DFT results

crystal	symmetry	system	theory	remark	result
CaBe2Ge2-type LaPt<sub>2</sub>Ge<sub>2</sub>	-	r2SCAN structure	PBEsol	-	ρ₀λ product along a (constant mean free path approximation) 9.84 ×10⁻¹⁶ Ω m²; ρ₀λ product along c (constant mean free path approximation) 44.7 ×10⁻¹⁶ Ω m²; ρλ product (constant mean free path, from the direction-averaged conductivity) 13.3 ×10⁻¹⁶ Ω m²
Ca<sub>2</sub>MgPt<sub>2</sub>	No. 71	-	r2SCAN	not checked against measurements	ρ₀λ product along a (constant mean free path approximation) 13.1 ×10⁻¹⁶ Ω m²; (ρ₀λ)_b, constant mean free path 12.8 ×10⁻¹⁶ Ω m²; ρ₀λ product along c (constant mean free path approximation) 20.2 ×10⁻¹⁶ Ω m²; ρλ averaged over directions at constant λ 14.7 ×10⁻¹⁶ Ω m²
MgNi<sub>6</sub>Ge<sub>6</sub>	No. 191	r2SCAN structure	PBEsol	-	ρ₀λ product along a (constant mean free path approximation) 19.6 ×10⁻¹⁶ Ω m²; ρ₀λ product along c (constant mean free path approximation) 7.40 ×10⁻¹⁶ Ω m²; ρλ product (constant mean free path, from the direction-averaged conductivity) 12.6 ×10⁻¹⁶ Ω m²
LaAg2Si2	I4/mmm	r2SCAN structure	PBEsol	-	ρ₀λ product along a (constant mean free path approximation) 20.8 ×10⁻¹⁶ Ω m²; ρ₀λ product along c (constant mean free path approximation) 17.5 ×10⁻¹⁶ Ω m²; ρλ product (constant mean free path, from the direction-averaged conductivity) 19.6 ×10⁻¹⁶ Ω m²
CaNiN (calcium nickel nitride)	No. 131	-	LAK	not checked against measurements	ρ₀λ product along a (constant mean free path approximation) 9.39 ×10⁻¹⁶ Ω m²; ρ₀λ product along c (constant mean free path approximation) 367 ×10⁻¹⁶ Ω m²; ρλ averaged over directions at constant λ 13.9 ×10⁻¹⁶ Ω m²
CaF2-type PtGa<sub>2</sub>	-	r2SCAN structure	PBEsol	-	ρλ at constant λ 8.12 ×10⁻¹⁶ Ω m²
CaMgPb	No. 62	r2SCAN structure, axes b < a < c	r2SCAN	its Fermi surface is small, so slight doping could change this greatly	ρ₀λ product along a (constant mean free path approximation) 629 ×10⁻¹⁶ Ω m²; (ρ₀λ)_b, constant mean free path 912 ×10⁻¹⁶ Ω m²; ρ₀λ product along c (constant mean free path approximation) 617 ×10⁻¹⁶ Ω m²; ρλ product (constant mean free path, from the direction-averaged conductivity) 697 ×10⁻¹⁶ Ω m²
Zr5Pb3Te	P63/mcm	r2SCAN structure	LAK	-	ρ₀λ product along a (constant mean free path approximation) 56.0 ×10⁻¹⁶ Ω m²; ρ₀λ product along c (constant mean free path approximation) 31.3 ×10⁻¹⁶ Ω m²; ρλ product (constant mean free path, from the direction-averaged conductivity) 44.4 ×10⁻¹⁶ Ω m²